formula  symmetry  functional  result
tetragonal Sn3AlPd4Y2  #115  DFT (r2SCAN)  yttrium electric field gradient (Vzz) 2.74 ×10²¹ V/m²; quadrupole asymmetry parameter for yttrium 0.62; aluminum electric field gradient (Vzz) -1.19 ×10²¹ V/m²; quadrupole asymmetry parameter for aluminum 0.00; size of the Al NMR quadrupolar coupling CQ 4.22 MHz; highest NQR transition frequency for Al 1.27 MHz
tetragonal SnZn2Pd4Mg  #123  DFT (r2SCAN)  absorption cross section per unit volume of a small sphere in water from 400 to 700 nm 34 μm²/μm³; absorption cross section per unit volume of a small sphere in water from 700 to 1350 nm 2.3 μm²/μm³
Cs2Sc2PaS6  C2/m  r²SCAN+rVV10  n-type DOS effective mass 1.5 m_e; conduction band effective density of states Nc at room temperature 4.4e+19 per cm³; ΔE to next CB (same spin) 0.14 eV; energy offset to the CBM of the other spin channel 0.08 eV; hole mass 37 m_e; hole density-of-states effective mass 9.4 m_e
tetragonal InAu2La5  #140  DFT (r2SCAN)  volume magnetization μ0M 0.051 T; spin polarization ratio at the Fermi level 6 %
orthorhombic Ag4Ca3Ge4  #71  DFT (r2SCAN)  shear modulus G 38.0 GPa; E-modulus 96.1 GPa; transverse contraction ratio 0.26; crystal density 6.07 g/cm3; bulk modulus under hydrostatic loading 68.1 GPa; universal anisotropic index 0.06
orthorhombic Ca3GeSe4  #25  r²SCAN+rVV10  elastic constant C44 22.7 GPa; elastic constant C55 45.5 GPa; elastic constant C66 24.8 GPa
orthorhombic In4Pd2LaBa  #38  DFT (r2SCAN)  reflectance trough wavelength 700 nm; reflectivity at the dip wavelength 53 %
La6Ge2Te3Se  C2/m  r²SCAN+rVV10  elastic constant C46 -10.1 GPa
triclinic C22H24N2NiO8  #2  r²SCAN+rVV10 shifted to the HSE06 gap  n∞ 1.87; ε_inf 3.49; RI at 589 nm 1.96; long-wavelength birefringence 0.586; birefringence Δn at 589 nm 0.751; energy at which direct absorption first reaches 1 per micrometre 3.14 eV
monoclinic K4B10O19H4  #15  r²SCAN + spin-orbit coupling  valence-band spin-splitting energy 0.00 meV; valence-band spin-splitting constant 0.00 eV Å; spin splitting ΔCB 0.00 meV; conduction-band spin-splitting constant α 0.00 eV Å
monoclinic C2I2F4  #14  r²SCAN + spin-orbit coupling  valence-band spin-splitting energy 0.00 meV; valence-band spin-splitting constant 0.00 eV Å; spin splitting ΔCB 0.00 meV; conduction-band spin-splitting constant α 0.00 eV Å
La2Co2In  Immm  DFT (r2SCAN)  size of the Co NMR quadrupolar coupling CQ 23.0 MHz; highest NQR transition frequency for Co 4.90 MHz; indium electric field gradient (Vzz) 4.16 ×10²¹ V/m²; quadrupole asymmetry parameter for indium 0.61; size of the In NMR quadrupolar coupling CQ 77.7 MHz; highest NQR transition frequency for In 12.6 MHz